First-principles data

Q: What does LAK on r²SCAN geometries give for an In atom (bonded to 6 O at 2.10 to 2.32 Å) in amorphous indium-gallium oxide (1:1 In:Ga) (defect-free quenched configuration #2) (remark: such values missed their lab check, which had only other elements; a learned potential made the glass)?
A: The quadrupole coupling C_Q of ¹¹⁵In is 172 MHz.

Task: estimate the LAK on r²SCAN geometries result for an In atom (bonded to 5 O; 2.61 Å from the defect) at interstitial H (charge -1; as a hydroxyl; nearest metals Ga at 2.4 Å, In at 2.5 Å, In at 2.6 Å, In at 2.8 Å and Ga at 3.0 Å) in low-density amorphous structure of InGaZnO$_4$ at 4.75 grams per cubic centimetre (remark: such values missed their lab check, which had only other elements; a learned potential made the glass; it may ionize in a larger cell; metals trap two of the electrons, and in HSE06 such forms are almost never as stable as charge +1).
Answer: quadrupole coupling C_Q of ¹¹⁵In -175 MHz